Calculated properties

## Mg6Pd2Cu in P-3m1
optB88-vdW results
DOS near EF (about ±0.2 eV): 0.349 states/eV per atom

## Co1 Ni4 in #87, (110) face, 11.6 Å thick
TM results
DOS near EF (about ±0.2 eV): 1.233 states/eV per atom
spin polarization around the Fermi energy: -75.49 %
maximum atom-resolved spin moment: 1.826 μ_B

## N1 Nb3 Si1 in #63
PBEsol results
DOS near EF (about ±0.2 eV): 0.434 states/eV per atom
isotropic shear modulus μ (Hill approximation): 123.7 GPa
Young's modulus (Voigt–Reuss–Hill average): 317.2 GPa
Poisson's ratio νH in the Hill approximation: 0.282
longitudinal wave velocity of the polycrystalline aggregate: 7.277 km/s
isotropic aggregate VS: 4.008 km/s

## Ir3 W1, film with its surfaces parallel to the (100) planes, ~9 Å thick ({0001} of the parent hexagonal lattice), outermost Ir replaced by Rh
HISS results
DOS near EF (about ±0.2 eV): 0.565 states/eV per atom

## YTe2 in P4/nmm, (100) surface, 19.7 Å film
r²SCAN+SOC results
remark: doubtful
DOS near EF (about ±0.2 eV): 0.245 states/eV per atom

## Mn2Ga2Si in P-3m1
HSE06 results
DOS near EF (about ±0.2 eV): 0.518 states/eV per atom
spin polarization around the Fermi energy: -63.44 %
maximum atom-resolved spin moment: 3.136 μ_B

## As2 Nb1 Rh1 in #62, (100) face, 8.5 Å thick
LDA results
DOS near EF (about ±0.2 eV): 0.703 states/eV per atom

## SnTaVS6 in Cm
LDA results
DOS near EF (about ±0.2 eV): 0.495 states/eV per atom
spin polarization around the Fermi energy: 45.86 %
maximum atom-resolved spin moment: 1.238 μ_B

## HfPtAl in P-62m, (10-10) surface, 6.1 Å film
vdW-DF2 results
DOS near EF (about ±0.2 eV): 1.036 states/eV per atom

## Cu1 Pt1 Ta1 Zn1 in #216, (110) face, 4.3 Å thick
r2SCAN results
DOS near EF (about ±0.2 eV): 0.756 states/eV per atom

## Cu4 Y3 Zn2 in #12, (110) face, 15.5 Å thick
PBEsol results
DOS near EF (about ±0.2 eV): 0.781 states/eV per atom

## Al2 Pd5 in #15, (001) face, 3.6 Å thick
r2SCAN results
remark: doubtful
DOS near EF (about ±0.2 eV): 0.341 states/eV per atom

## Ni2 P2 Sr1 in #139, (100) face, 7.8 Å thick
r2SCAN results
DOS near EF (about ±0.2 eV): 0.559 states/eV per atom

## Co5 Ga1 Mn6 in #65, (010) face, 12.0 Å thick
HSE06 results
DOS near EF (about ±0.2 eV): 0.264 states/eV per atom
spin polarization around the Fermi energy: -7.20 %
maximum atom-resolved spin moment: 4.088 μ_B

## Ba1 Co1 Si1 in #129, (100) face, 5.8 Å thick
r²SCAN+rVV10 results
DOS near EF (about ±0.2 eV): 0.616 states/eV per atom
maximum atom-resolved spin moment: 0.000 μ_B

## Ag8 Al1 in #139
r2SCAN results
DOS near EF (about ±0.2 eV): 0.262 states/eV per atom